First-principles data

1. non-crystalline (Hf0.54Zr0.46)O2: r2SCAN+rVV10 (remark: a learned potential made the glass) volumetric mass density 7.568 g cm⁻³, E 147 GPa, average cation coordination number 6.45, mean nearest-neighbour bond distance 2.113 Å, formation energy E_f -3.70 eV per atom
2. non-crystalline aluminum yttrium oxide (Al0.84Y0.16O1.5): r2SCAN+rVV10 (remark: a learned potential made the glass) volumetric mass density 3.599 g cm⁻³, E 148 GPa, average cation coordination number 4.84, mean nearest-neighbour bond distance 1.919 Å, formation energy E_f -3.34 eV per atom
3. non-crystalline SiAlLaOx (Si:Al:La = 65:28:7): r2SCAN meta-GGA (remark: a learned potential made the glass) calculated E_gap (incl. tail states) 4.34 eV
4. non-crystalline Si-Al-O-N (cation ratio Si:Al = 73:27, N/(N+O) = 0.35): r2SCAN meta-GGA (remark: a learned potential made the glass) low-frequency dielectric constant 6.70
5. non-crystalline Si-Al-O-N (cation ratio Si:Al = 78:22, N/(N+O) = 0.68): r2SCAN with HSE06's shift (remark: a learned potential made the glass) calculated E_Tauc 4.96 eV, refractive index n at λ = 633 nm 1.887
6. amorphous Sb22Ge14Se64: r2SCAN+rVV10 (remark: a learned potential made the glass) volumetric mass density 4.685 g cm⁻³, E 16.0 GPa, average atomic coordination 2.54, mean nearest-neighbour bond distance 2.515 Å, formation energy E_f -0.195 eV per atom
7. non-crystalline Ge–As–S (9 at.% Ge, 35 at.% As and 56 at.% S): r2SCAN with HSE06's shift (remark: a learned potential made the glass; this method failed a lab check: Tauc gap, between like materials) calculated E_Tauc 2.04 eV
8. non-crystalline Ge–Se–S (49 at.% Ge, 11 at.% Se and 40 at.% S): r2SCAN meta-GGA (remark: a learned potential made the glass) low-frequency dielectric constant 20.2
9. non-crystalline Ge–Te–Se (37 at.% Ge, 13 at.% Te and 50 at.% Se): r2SCAN meta-GGA (remark: a learned potential made the glass) low-frequency dielectric constant 12.7
10. non-crystalline ZrSiScOx (Zr:Si:Sc = 74:16:10): r2SCAN+rVV10 (remark: a learned potential made the glass) volumetric mass density 4.884 g cm⁻³, E 124 GPa, average cation coordination number 6.06, mean nearest-neighbour bond distance 2.079 Å, formation energy E_f -3.56 eV per atom
11. non-crystalline titanium zirconium oxide (Zr/(Ti+Zr) = 0.29): r2SCAN+rVV10 (remark: a learned potential made the glass) volumetric mass density 4.431 g cm⁻³, E 130 GPa, average cation coordination number 5.98, mean nearest-neighbour bond distance 2.007 Å, formation energy E_f -3.40 eV per atom
12. non-crystalline Sn–Si–Se (12 at.% Sn, 36 at.% Si and 52 at.% Se): r2SCAN with HSE06's shift (remark: a learned potential made the glass) refractive index n at λ = 1550 nm 2.806
13. non-crystalline SbTe (atomic ratio Sb:Te = 10:90): r2SCAN+rVV10 (remark: a learned potential made the glass) E 20.1 GPa, average atomic coordination 2.39, formation energy E_f 0.0925 eV per atom
14. a-Co–Si–P (68 at.% Co, 16 at.% Si and 16 at.% P): r2SCAN meta-GGA (remark: a learned potential made the glass) volumetric mass density 7.524 g cm⁻³, average atomic coordination 11.5, mean nearest-neighbour bond distance 2.467 Å, formation energy E_f -0.199 eV per atom
15. non-crystalline Ge–Sb–Te (18 at.% Ge, 11 at.% Sb and 71 at.% Te): a learned potential volumetric mass density 5.583 g cm⁻³, number density 28.72 atoms/nm³, average coordination number Z 2.774
16. non-crystalline SnGaOx (Sn:Ga = 77:23): r2SCAN meta-GGA (remark: a learned potential made the glass) low-frequency dielectric constant 14.2